Computed values

sapphire (alumina), Te_{O} defect, charge 0, atom: O with 4 Al at 1.74 to 2.07 Å, 3.9 Å from the defect / DFT-r2SCAN / Bader charge of O (ground state) -1.68 e / change in the Bader charge of O (from the perfect crystal) -0.01 e
α-cristobalite SiO2(101) with 4.9 single silanols per nm², surface O atom (bonded to H and Si, and to Nb of the adsorbate; donating an H bond to O; level with the adsorbate-free surface's top heavy atom) beside intact adsorbed NbF5, coverage 0.61 per nm² / r2SCAN on r2SCAN+rVV10 geometries / Bader charge of O (ground state) -1.47 e / Bader charge of O (with the core hole, counting its charge) -1.04 e
m-hafnium oxide, Au_{i} defect, q = +1 / DFT-r2SCAN / Bader charge of O (one atom 2.8 Å from the defect's centre) -1.35 e / Bader charge of Hf (one atom 3.0 Å from the defect's centre) 2.64 e / Bader charge of O (one atom 3.1 Å from the defect's centre) -1.36 e / Bader charge of Hf (one atom 3.1 Å from the defect's centre) 2.65 e / Bader charge of O (one atom 3.2 Å from the defect's centre) -1.30 e / Bader charge of O (one atom 4.3 Å from the defect's centre) -1.33 e